{"formula": "CaGe2P2", "sg": "R-3m, #166", "xc": "r2SCAN", "DOS near EF (about ±0.2 eV) [states/eV per atom]": 0.062}
{"formula": "NaCaYF6", "sg": "P3, #143", "case": "neutral H in an interstitial position, 27-atom supercell", "xc": "PBEsol", "largest displacement magnitude among host-lattice atoms [Å]": 0.616}
{"formula": "Mg3Pd2Ag3", "sg": "P-62m, #189", "case": "(10-10) surface plane, film thickness 12.6 Å", "xc": "HSE06", "work function [eV]": 3.9}
{"formula": "InSb-IV", "sg": "Cmcm, #63", "case": "In-site Ru (site 1 of 2), sublattice concentration 1/12", "xc": "SG4", "remark": "doubtful: it includes the strain energy of another functional's geometry", "substitution energy [eV]": 1.2}
{"formula": "BaCrSeO6", "sg": "C2", "xc": "LDA", "highest spin moment of any atom [μ_B]": 1.732}
{"formula": "ZrTi4Pt3Si8", "sg": "Pm, #6", "xc": "r2SCAN", "DOS near EF (about ±0.4 eV) [states/eV per atom]": 0.493}
{"formula": "In4GaTe5", "sg": "Immm, #71", "case": "(010) surface plane, film thickness 12.3 Å", "xc": "MACE-MPA-0 (machine-learned potential)", "γ_surf [J m⁻²]": 0.1}
{"formula": "MgSiO3 post-perovskite", "sg": "Cmcm", "case": "Cd substituting for Mg, 1 in 6", "xc": "HSE06", "calculated max. energy gap near EF [eV]": 6.265, "calculated E_LUMO − E_HOMO [eV]": 6.265, "lab value": "undoped MgSiO3 (enstatite, Pbca): band gap = 8.8 eV (300 K, normal-incidence specular reflectance)"}
{"formula": "Ti2TaCo3", "sg": "Imma", "xc": "HSE06", "calculated band-gap energy [eV]": 0.0}
{"formula": "wurtzite-stannite Cu2ZnGeS4", "case": "Zn-site Ir, sublattice concentration 1/4", "xc": "r2SCAN", "substitution energy [eV]": 3.2}
{"formula": "Ni4AuGa3", "sg": "P4/mmm, #123", "case": "neutral antisite Au on the Ga sublattice (site 1 of 3), 32-atom supercell, referenced to the pure elements", "xc": "PBEsol", "E_form [eV]": 0.9}
{"formula": "Sc6RuGa2", "sg": "P-62m, #189", "case": "(10-10) surface plane, film thickness 19.8 Å", "xc": "HSE12", "DOS near EF (about ±0.2 eV) [states/eV per atom]": 0.536}